We ran LDA on WIrCoNi (Pmmm, no. 47) and found that its density of states within about 0.2 eV of the Fermi level is 0.710 states/eV per atom and its mean Fermi velocity is 2.636 10⁵ m/s.
We ran AM05 on L12 AuCu₃ (+3% uniaxial strain along [001]) and found that its density of states within about 0.2 eV of the Fermi level is 0.292 states/eV per atom, its mean Fermi velocity is 8.601 10⁵ m/s, its energy relative to the unstrained cell is 2.663 meV/atom and its uniaxial stress, positive in tension is 2.636 GPa.
When Ti₃Al₅ (Pmmm, no. 47) (+1.5% biaxial strain in the (001) plane) is calculated with PBE, the density of states within about 0.2 eV of the Fermi level is 0.604 states/eV per atom, the energy relative to the unstrained cell is 4.330 meV/atom and the mean in-plane stress, positive in tension is 2.958 GPa.
When RuPtO4 (Cmmm) (+1.5% uniaxial strain along [010], other dimensions held) is calculated with PBE, the density of states within about 0.2 eV of the Fermi level is 0.624 states/eV per atom.